Hf$_3$NbCN$_3$ (Amm2, orthorhombic), -1% (001) biaxial strain by PET-OMAD-S (machine-learned potential) -> strain-induced change in total energy 4.677 meV per atom, average in-plane stress (tensile positive) -6.722 GPa